CuMg2GaS4 (copper magnesium gallium sulfide) (No. 121) | r2SCAN+rVV10 | V/N: 20.4 Å³ per atom
intermetallic Fe2Ni (No. 63) | r²SCAN | magnetization M: 2.19 Bohr magnetons per atom
(0001)-oriented intermetallic Hf5AgSn3 surface (No. 193) | r²SCAN (remark: perhaps lowered by a distortion) | surface energy: 1.58 J/m²
HgZnO2 (mercury zinc oxide) (No. 166) | AFQMC on cohesion (with the RPA's size correction) | E_coh (AFQMC): 2.83 eV per atom | relative correlation contribution to the cohesive energy: 62 %
Cu6MgO8 (copper magnesium oxide) (No. 225) | r²SCAN | shear modulus: 40 GPa | Young's modulus E: 109 GPa
kagome FeSn (P6/mmm) | the RPA on formation and cohesion (on r2SCAN's orbitals) (remark: from white Sn) | compound formation energy from RPA total energies: -0.05 eV per atom
NdNi2Bi2 (P4/nmm) | r²SCAN (remark: 4f moments left out) | magnetization M: 0.00 Bohr magnetons per atom
NdNiGe3 (Cmmm) | r2SCAN+rVV10 | mass density: 7.57 g/cm³ | decomposition energy (negative if stable): -3 meV per atom | DOS at EF: 0.26 per eV per atom